DFT results

1. amorphous In-Ga-Zn oxide (In:Ga:Zn = 4:2:3), O atom (bonded to 3 In and 1 Zn; 3.82 Å from the defect) at interstitial H (charge -1; as a hydroxyl; nearest metals Ga at 2.4 Å, Zn at 2.5 Å, Ga at 2.8 Å, Ga at 2.9 Å and In at 3.0 Å): LAK on r²SCAN geometries (remark: such values missed their lab check; a learned potential made the glass; it may ionize in a larger cell; metals trap two of the electrons, and in HSE06 such forms are almost never as stable as charge +1; includes a lasting rearrangement of the glass) ¹⁷O quadrupole coupling C_Q (eQV_zz/h) -1.67 MHz
2. a free-standing (001) film of 6 cation layers cut from tetragonal (P42/nmc) HfO2, indexed on a 3.6 × 3.6 × 5.2 Å cell, with 2 × (O replaced by NH) on each face per 25 Å² cell: r²SCAN+rVV10 (remark: not checked against measurements; it may have no barrier to the lower form; sensitive to the arrangement of H; only metastable) absolute value of the vacuum-level discontinuity across the film 0.00 eV, change in ionization potential relative to the bare film (from the bulk VBM, averaged over both surfaces) -1.86 eV
3. the reaction Ru(acac)2* → Ru(CH3C(O)CHC(CH2)O)(acac)* + H* on Ru(10-15), acac: acetylacetonate: optB88-vdW//rev-vdW-DF2 (remark: this method puts whole depositions too far uphill) ΔE_rxn (species adsorbed separately) -0.63 eV
4. substitutional O on the N site in the TiN(001)/m-ZrO2(010)/TiN(001) metal–insulator–metal stack, outermost electrode layer at interface 1, site coordinated by 5 Ti, 9.2×10¹³ cm⁻²: hybrid DFT (HSE06) (remark: one site in one model; only its sign was checked against measurements) ΔΦ_B,n (> 0 when the effective work function increases) -0.10 eV
5. zinc-blende-type GaN alloyed with Zn and Ti at cation fractions of 16.7% and 16.7%, respectively, no applied stress, one SQS realization with cell contents Ga32Zn8Ti8N48: DFT (r2SCAN) (remark: the same calculation in HSE06 missed its lab check) calculated bandgap (counting any defect levels) 2.1 eV
6. electron-induced heterolytic cleavage SiF2ClBr → SiF2Br⁺ + Cl⁻ in the gas phase: ωB97M-V//ωB97X-D3(BJ) (remark: not checked against measurements) 0 K thermochemical threshold energy 9.63 eV
7. a-InGaZnO4, Ga atom (bonded to 4 O; 2.94 Å from the defect) at interstitial H (charge +1; as a hydroxyl; nearest metals Ga at 2.3 Å, In at 2.6 Å, Ga at 2.6 Å, Zn at 2.7 Å and Ga at 2.9 Å): HSE06 on r²SCAN geometries (remark: such values missed their lab check; a learned potential made the glass) ⁷¹Ga quadrupolar coupling constant C_Q -17.1 MHz
8. the reaction NH3* + O* → NH2* + OH* on Si-terminated CoSi2(111): RPBE//rev-vdW-DF2 (remark: a lower minimum lies just before the saddle; the top lies below the separated reactants or products) activation energy E_a (reference: reactants adsorbed separately) -0.22 eV
9. H-covered AlN(000-1), reaction Mg(C5H5)2(g) + H* → MgC5H5* + C5H6(g) (exchange with a surface group; the molecule's C atom bonds to the surface group's H atom, and the rest of the molecule stays on the surface) at a surface N atom, H on three top atoms in four, 1.00 nm² cell: r²SCAN+rVV10 (remark: not checked against measurements) binding energy before reaction (negative if bound) -0.74 eV, E_rxn (separated products vs. separated reactants) 0.02 eV, ΔE_rxn from the separated reactants to the adsorbed products, prior to desorption 0.42 eV
10. amorphous In-Ga-Zn-O (In:Ga:Zn = 4:1:1), Zn atom (bonded to 4 O at 1.89 to 2.03 Å), pristine structure from quench run 2: HSE06 on r²SCAN geometries (remark: such values missed their lab check; a learned potential made the glass) ⁶⁷Zn quadrupolar coupling constant C_Q -21.6 MHz
11. amorphous In-Ga-Zn-O (In:Ga:Zn = 1:1:2), O atom (of a hydroxyl; neighbours Ga at 1.91 Å (which has 4 O), Zn at 2.00 Å (4 O); H at 0.968 Å; 0.97 Å from the defect) at interstitial H (charge +1; as a hydroxyl; nearest metals Ga at 2.4 Å, Zn at 2.5 Å, Ga at 3.2 Å, In at 3.3 Å and In at 3.6 Å): r²SCAN with half a core hole (remark: such values missed their lab check; a learned potential made the glass) ΔE_onset (O K-edge XAS, relative to the same atom without the defect) 2.54 eV, shift in the center of gravity of the O K-edge absorption relative to the same atom without the defect 1.46 eV
12. wurtzite Ga0.75Sc0.25N doped with 2.08% Gd on the cation sites, fully relaxed, one Ga35Sc12GdN48 SQS, uniform switching through the layered hexagonal (P6_3/mmc) structure: r²SCAN+rVV10 spontaneous polarization P_s (half the switched charge along c) 119.9 μC cm⁻², mean anion–cation relative displacement 1.212 Å, effective anion charge averaged over the switching path -3.00 e